DFT results

[vdW-DF-C09] Rb2CaSe2O8 in R-3m, -0.75% (0001) biaxial strain (remark: doubtful): harmonic average of the effective mass of holes over crystal directions = 6.364 mₑ
[DFT (PBEsol)] K2Ti4O9 in C2/m, external pressure of 4 GPa: harmonic average of the effective mass of holes over crystal directions = 4.943 mₑ
[r²SCAN+D3(BJ)] CO in Pnma, external pressure of 0.5 GPa (remark: doubtful): harmonic average of the effective mass of holes over crystal directions = 4.317 mₑ
[DFT (PBEsol)] In5Al2Sb7 in I-4m2, with the lattice vectors of Ga5Al2Sb7: harmonic average of the effective mass of holes over crystal directions = 0.123 mₑ
[BLYP] BaSrHfS4 in Cmmm (remark: doubtful): harmonic average of the effective mass of holes over crystal directions = 0.858 mₑ
[LAK] ordered In0.4Ga0.6As in Imm2: harmonic average of the effective mass of holes over crystal directions = 0.095 mₑ
[mBEEF] TaO2 in I41/a, [110]–[001] shear strain: +4.5%: harmonic average of the effective mass of holes over crystal directions = 2.414 mₑ
[GLLB-SC] Hf2TiSiO8 in Cmm2: harmonic average of the effective mass of holes over crystal directions = 2.901 mₑ
[MS0] HfO3 in Cmcm, -1% (010) biaxial strain (remark: doubtful): harmonic average of the effective mass of holes over crystal directions = 3.240 mₑ
[N12] CsAuTe in Cmcm: harmonic average of the effective mass of holes over crystal directions = 0.703 mₑ
[TASK] IrAuS4 in P2/m, +1.5% biaxial strain in the (001) plane (remark: doubtful): harmonic average of the effective mass of holes over crystal directions = 0.746 mₑ
[DFT-LDA] AgGaSe2O8 in C2/m (remark: doubtful): harmonic average of the effective mass of holes over crystal directions = 3.140 mₑ
[DFT-LDA] YZnAsO in P4/nmm: harmonic average of the effective mass of holes over crystal directions = 0.308 mₑ
[SCAN+rVV10] BiGaTeO6 in P312: harmonic average of the effective mass of holes over crystal directions = 0.607 mₑ
[TASK] Na2BaNb2O7 in I4/mmm: harmonic average of the effective mass of holes over crystal directions = 1.992 mₑ
[HSE06+D3(BJ)] C4H8N10O8 in P-1, +1.6% (010) biaxial strain (remark: doubtful): harmonic average of the effective mass of holes over crystal directions = 8.715 mₑ
[HSE06+D3(BJ)] C12H10Cl2HgN2O4 in P-1, external pressure of 1.5 GPa (remark: doubtful): harmonic average of the effective mass of holes over crystal directions = 1.721 mₑ
[OFR2] Mo3S4Se2 in Cm, -1.5% (001) biaxial strain: harmonic average of the effective mass of holes over crystal directions = 0.880 mₑ
[vdW-DF3-opt2] Kr in P63/mmc: harmonic average of the effective mass of holes over crystal directions = 1.953 mₑ, G_VRH = 2.33 GPa, modulus of elasticity (Hill average) = 5.89 GPa, c11 = 7.53 GPa, c12 = 3.12 GPa
[DFT-LDA] Sn4HfS4Se6 in P3m1: harmonic average of the effective mass of holes over crystal directions = 0.548 mₑ
[DFT (PBEsol)] β-Li3TaO4, external pressure of 5 GPa (remark: doubtful): harmonic average of the effective mass of holes over crystal directions = 1.755 mₑ
[DFT-LDA] RbMg4Bi3 in P4/mmm: harmonic average of the effective mass of holes over crystal directions = 0.095 mₑ
[DFT (PBEsol)] Ca3Sc3Ge2TaO14 in P321: harmonic average of the effective mass of holes over crystal directions = 1.945 mₑ
[SCAN+rVV10] MgPb4S5 in R-3m: harmonic average of the effective mass of holes over crystal directions = 0.184 mₑ